Within transition-state theory on optB88-vdW//r2SCAN+rVV10, the reaction Ru(tmm)(CO)3 → Ru(tmm)(CO)2* + CO (Ru(tmm)(CO)3 = tricarbonyl(trimethylenemethane)ruthenium) at a full inhibitor layer of benzoic acid (bound by PhCOOH + NH2* → C7H5O2* + NH3; 4.3 per nm²) on a-Si3N4 surface bearing 4.3 NH2 groups and 4.3 NH groups per nm² (in-plane cell area 1.16 nm², pressure of the gas 10 Pa) (remark: not checked against measurements; from a constrained structure, not a true saddle; its edge-sharing tetrahedra may be unusually reactive; one patch of a glass that a learned potential made; the slab has a lower form; with estimated vibrations) is found to have a log10 of the rate constant of the reaction from the adsorbed state in s⁻¹ (250 °C) of -36.7. A Ga atom (neighbours O at 1.83, 1.91 and 2.01 Å; nearest metal Ga at 2.72 Å; 1.63 Å from the defect) with the most spin in its sphere at an O vacancy (charge +1; the missing O was bonded to 2 Ga and 1 Zn; nearest metals Ga at 1.6 Å, Ga at 1.8 Å, Zn at 2.5 Å, Ga at 3.0 Å and Zn at 3.3 Å) in amorphous gallium-zinc oxide (1:1 Ga:Zn) was studied in HSE06 on r2SCAN geometries (remark: a learned potential made the glass; this form is never the stable one in HSE06), where its net s spin on the atom (in its PAW sphere) equals 0.114 electrons, its net p spin on the atom (in its PAW sphere) equals 0.096 electrons and its net d spin on the atom (in its PAW sphere) equals 0.010 electrons. A substitutional Ag atom (Ag_C) in carbon (C) (Fd-3m) (1×10^20 uncharged defects per cm³, each with 3 unpaired electrons) was studied in PBEsol (partly with r2SCAN force constants) + T-matrix and Boltzmann transport (remark: the same calculation in r2SCAN missed its lab check; leaves out scattering by the defect's spin or reorientation; from a small supercell, whose images affect the defect strongly), where its mean phonon-defect scattering rate from the force-constant change alone (4 THz) equals 0.33 ns⁻¹, its mean phonon-defect scattering rate from the force-constant change alone (6 THz) equals 1.8 ns⁻¹, its mean phonon-defect scattering rate from the force-constant change alone (8 THz) equals 7.6 ns⁻¹, its mean phonon-defect scattering rate from the force-constant change alone (12 THz) equals 240 ns⁻¹, its mean phonon-defect scattering rate from the force-constant change alone (16 THz) equals 130 ns⁻¹ and its mean phonon-defect scattering rate from the force-constant change alone (24 THz) equals 95 ns⁻¹. an isolated pair of neutral Si and S atoms (lowest electronic state found, relative to the separate atoms) was studied in scalar-relativistic ωB97M-V (remark: not checked against measurements), where its interaction energy (0.4 Å apart) equals 1099.7 eV, its interaction energy (0.45 Å apart) equals 807.7 eV, its interaction energy (0.5 Å apart) equals 594.9 eV, its interaction energy (0.6 Å apart) equals 340.3 eV, its interaction energy (0.7 Å apart) equals 208.6 eV and its interaction energy (0.8 Å apart) equals 134.9 eV. the gas-phase dissociation AlCl(NMe2)⁺ → AlCl + NMe2⁺ was studied in ωB97M-V//ωB97X-D3(BJ) (remark: not checked against measurements; unsure, as CCSD(T) disagrees; a ground state's spin is unsure; the ion is taken intact, though it has a lower isomer), where its dissociation energy at 0 K equals 3.53 eV. Within PBE0-D3(BJ) on r2SCAN+rVV10 geometries, the reaction B-N + H2O → B-OH + H-N of one molecule with one B-N bond in SiBCN (amorphous, 8 at% H, model formula Si28B24N54C8H10) (one typical site, d(B–N) = 1.51 Å, attacked B bound to 2 N + 1 C, leaving N to 1 B + 2 Si, ∠(attacked–leaving–neighbor) = 124°, 140°) (remark: not checked against measurements; the glass is a bond-switching model; this glass's gap and easiest reactions may be those of defects) is found to have an energy of the molecule beside the bond before it reacts (relative to the free gas and the empty glass) of -0.50 eV. Within DFT-LDA, a rutile TiO2/HfO2 (001) superlattice (3 and 1 cation planes in turn, stress-free, space group Imma, the ideal rutile cell's axes a ≤ b) (remark: the same calculation in PBEsol on the r2SCAN+rVV10 structure missed its lab check) is found to have an optical permittivity along a of 6.38, an optical permittivity along b of 6.38 and an optical permittivity along c of 7.46. the reaction AlH3(N(CH3)3)* → AlH3* + N(CH3)3* on Al-terminated θ-CuAl2(001) precovered with 1.1 acac per nm² (1.83 nm² cell, acac: acetylacetonate) was studied in rev-vdW-DF2 (remark: this method missed its lab check on clean surfaces' barriers; only an estimate, as no saddle converged), where its activation barrier from the adsorbed reactant equals 0.99 eV and its energy of the transition state relative to the gas-phase reactant equals -0.66 eV. Within ωB97M-V//ωB97X-D3(BJ), the gas-phase unimolecular decomposition of the SiF2(OSiH3) cation to the SiF2 cation and neutral SiH3O (remark: not checked against measurements) is found to have a dissociation energy at 0 K of 6.44 eV. anatase TiO2 with 2 Ga for Ti and 2 Sb for Ti in 8 formula units (lowest arrangement found, stress-free, space group P2) was studied in HSE06 on r2SCAN+rVV10 geometries (remark: not checked against measurements), where its computed band gap equals 4.5 eV. a shorted capacitor of wurtzite AlN (0001) between W(110) electrodes (12 cation planes thick, bcc W strained to fit the film, abrupt single-domain model, at the interface that the polarization points away from) was studied in r2SCAN+rVV10 (remark: not checked against measurements), where its areal density of contacts from the film's N to the electrode's W equals 21.6 per nm², its shortest length of contacts from the film's N to the electrode's W equals 2.15 Å, its mean length of contacts from the film's N to the electrode's W equals 2.39 Å, its areal density of contacts from the film's Al to the electrode's W equals 24.0 per nm², its shortest length of contacts from the film's Al to the electrode's W equals 2.73 Å and its mean length of contacts from the film's Al to the electrode's W equals 3.00 Å. The reaction [I]* + HfCp(NMe2)3 → NMe2* + [I]Hf(C5H5)(NMe2)2 (HfCp(NMe2)3 = (cyclopentadienyl)tris(dimethylamido)hafnium) at a full inhibitor layer of iodoethane (bound by EtI → C2H4* + I* + ½ H2; 2.7 per nm²) on clean W(110) (in-plane cell area 1.48 nm², pressure of the gas 10 Pa) was studied in transition-state theory on r2SCAN+rVV10 (remark: not checked against measurements; with estimated vibrations), where its log10 of the net rate per site in s⁻¹, ignoring competing reactions (150 °C) equals -18.8, its log10 of the net rate per site in s⁻¹, ignoring competing reactions (250 °C) equals -16.6 and its log10 of the net rate per site in s⁻¹, ignoring competing reactions (350 °C) equals -15.0. Substitutional W on the Hf site (W_Hf) in monoclinic hafnium dioxide (P2_1/c) (overall spin moment 2 μB when the defect charge is 0, 3 μB when it is -1) was studied in HISS (remark: a lower electronic state was found; such values missed their lab check), where its vertical photoionization energy (electron release from charge -1) equals 2.56 eV. Within r2SCAN+rVV10, ClF3 adsorbed on a free monolayer of MoS2, with one top S in 16 missing (coverage 0.72 per nm², intact) (remark: at best metastable, as a reacted form is lower in r2SCAN+rVV10) is found to have a shortest nonbonded distance from adsorbate Cl to surface S of 2.81 Å and a largest change in Cl-F bond length on adsorption of 0.033 Å. Within rev-vdW-DF2, subsurface F_i in MoSi2(112) (tetragonal, Si termination) (weakest-bound F at 4.8 atoms/nm² (4/cell), most stable subsurface site at depth ≤ 2.15 Å, others still adsorbed) (remark: a host atom moved far off its site) is found to have a vibrational frequency of F in the fixed host (lowest of three modes) of 224 cm⁻¹, a vibrational frequency of F in the fixed host (middle of three modes) of 295 cm⁻¹ and a vibrational frequency of F in the fixed host (highest of three modes) of 443 cm⁻¹. Within optB88-vdW//rev-vdW-DF2, CHCC on Co/Si-terminated CoSi(100) (remark: the same calculation in rev-vdW-DF2 missed its lab check) is found to have a formation energy (against CH4(g) and H2(g)) of 4.75 eV.